Calculated properties

1. C replacing Si near the SiO2/4H-SiC interfaces on both polar faces (model 3), 1.7 Å into amorphous SiO2 from interface 1 (Si face, (0001), of 4H-SiC), site bonded to 4 O: hybrid DFT (HSE06) (remark: one site in one model; a metastable level; this method missed its lab check) Fermi level above the 4H-SiC VBM at which charge states -1 and -2 have equal formation energy 2.32 eV, depth of the -1/-2 charge transition level below the conduction band edge of 4H-SiC 0.82 eV, E(-1/-2) − EV, with EV of amorphous SiO2 4.89 eV, trap level (-1/-2) below EC of a-SiO2 2.58 eV